Simulation summary

formula & space group & case & functional & remark & result \\
\hline
Fe3Pt2Ni3 & R3m, rhombohedral & - & PET-OMat-S (machine-learned potential) & - & lowest optical phonon at the zone centre (negative if imaginary) -37.57 cm⁻¹ \\
Pd2Sn & Cmc2_1, orthorhombic & - & DFT (PBEsol) & - & lowest optical phonon at the zone centre (negative if imaginary) 53.81 cm⁻¹ \\
SrPb2SnTe4 & P4/mmm, tetragonal & - & PET-OMat-S (machine-learned potential) & - & lowest optical phonon at the zone centre (negative if imaginary) -43.54 cm⁻¹ \\
MgFeSn2O6 & R3, rhombohedral & - & SevenNet-l3i5 (machine-learned potential) & - & lowest optical phonon at the zone centre (negative if imaginary) 124.9 cm⁻¹ \\
GaAl5As6 & Pmm2, orthorhombic & - & DFT (PBEsol) & - & lowest optical phonon at the zone centre (negative if imaginary) 60.96 cm⁻¹; mean electronic relative permittivity 10.19; long-wavelength refractive index (mean over directions) 3.192 \\
Fe6NiGe & P4/mmm, tetragonal & - & PET-OMat-S (machine-learned potential) & doubtful: it relaxed to a cell whose proportions differ from the given one's by over 8% & lowest optical phonon at the zone centre (negative if imaginary) 148.4 cm⁻¹ \\
Ba2CoPtN & P4/mmm, tetragonal & - & PET-OMat-S (machine-learned potential) & not the ground state & lowest optical phonon at the zone centre (negative if imaginary) 47.19 cm⁻¹ \\
C3H5Sb3O8 & Cmc2_1, orthorhombic & - & rVV10 & - & lowest optical phonon at the zone centre (negative if imaginary) -156.4 cm⁻¹ \\
Li3NpSe4 & Fmmm, orthorhombic & - & SevenNet-l3i5 (machine-learned potential) & - & lowest optical phonon at the zone centre (negative if imaginary) 56.20 cm⁻¹ \\
Pd2CuGa & P4/mmm, tetragonal & +1.6% biaxial strain parallel to (001), zero out-of-plane strain & DFT (r2SCAN) & - & lowest optical phonon at the zone centre (negative if imaginary) 99.14 cm⁻¹ \\
GeSi8C & R3m, rhombohedral & - & PET-OMAD-S (machine-learned potential) & - & lowest optical phonon at the zone centre (negative if imaginary) 61.66 cm⁻¹ \\
Lu2CS & R-3m, rhombohedral & - & PET-MAD-S 1.6 (machine-learned potential) & - & lowest optical phonon at the zone centre (negative if imaginary) 106.5 cm⁻¹ \\
Nb6FeSn2 & P-62m, hexagonal & - & PET-OMat-S (machine-learned potential) & - & lowest optical phonon at the zone centre (negative if imaginary) -75.39 cm⁻¹ \\
MgNi5Sn & P4/mmm, tetragonal & - & PET-OMat-S (machine-learned potential) & - & lowest optical phonon at the zone centre (negative if imaginary) 103.5 cm⁻¹ \\
Zr2WAl & P4/mmm, tetragonal & - & DFT (PBEsol) & - & lowest optical phonon at the zone centre (negative if imaginary) 135.7 cm⁻¹ \\
Cu2ZnPbS2Se2 & Fmm2 & - & PET-MAD-S 1.6 (machine-learned potential) & - & lowest optical phonon at the zone centre (negative if imaginary) 62.55 cm⁻¹ \\
C6H4ClNO2 & P1, triclinic & under an applied pressure of 4 GPa & rVV10 & - & lowest optical phonon at the zone centre (negative if imaginary) 91.71 cm⁻¹ \\
CrRh4 & I4/m, tetragonal & - & MACE-MPA-0 (machine-learned potential) & - & lowest optical phonon at the zone centre (negative if imaginary) 132.6 cm⁻¹ \\
Co4InSn2Sb & I4/mmm & - & DFT (r2SCAN) & - & lowest optical phonon at the zone centre (negative if imaginary) -113.3 cm⁻¹ \\
Bi6O8Te & R-3, rhombohedral & - & MACE-MPA-0 (machine-learned potential) & - & lowest optical phonon at the zone centre (negative if imaginary) -32.65 cm⁻¹ \\
Ti8AsP3Sb4 & I4/mmm & - & hybrid DFT (HSE06) & - & lowest optical phonon at the zone centre (negative if imaginary) -89.07 cm⁻¹ \\
C28H16S2 & P21/c & at 6 GPa & r²SCAN+D3(BJ) & - & lowest optical phonon at the zone centre (negative if imaginary) 38.97 cm⁻¹ \\
LaCuAuGa2 & I-4m2, tetragonal & - & hybrid DFT (HSE06) & - & lowest optical phonon at the zone centre (negative if imaginary) 21.31 cm⁻¹ \\
CaNiCl6 & R-3, rhombohedral & - & PET-OMAD-S (machine-learned potential) & - & lowest optical phonon at the zone centre (negative if imaginary) 85.52 cm⁻¹ \\
BaNi3Si & P4/nmm, tetragonal & - & DFT (PBEsol) & - & lowest optical phonon at the zone centre (negative if imaginary) -61.55 cm⁻¹ \\
Mn7Ru & Im-3m, cubic & - & hybrid DFT (HSE06) & doubtful & lowest optical phonon at the zone centre (negative if imaginary) -36.16 cm⁻¹ \\
Al3CoNi & P3m1, trigonal & - & DFT (PBEsol) & - & lowest optical phonon at the zone centre (negative if imaginary) 210.5 cm⁻¹ \\
beta-indium(II) selenide & - & - & SevenNet-l3i5+D3(BJ) (machine-learned potential) & - & lowest optical phonon at the zone centre (negative if imaginary) 16.91 cm⁻¹ \\
Ti4C3Bi & R-3m & - & PET-OMAD-S (machine-learned potential) & - & lowest optical phonon at the zone centre (negative if imaginary) 60.72 cm⁻¹ \\
MgHg3S4 & P-43m, cubic & - & MACE-MPA-0 (machine-learned potential) & - & lowest optical phonon at the zone centre (negative if imaginary) 22.19 cm⁻¹ \\
Ni3Pt4Cu & P4/mmm, tetragonal & - & DFT (r2SCAN) & doubtful & lowest optical phonon at the zone centre (negative if imaginary) 54.56 cm⁻¹ \\
ZrSc2Ti3Sn3 & Amm2, orthorhombic & - & DFT (PBEsol) & - & lowest optical phonon at the zone centre (negative if imaginary) 95.05 cm⁻¹ \\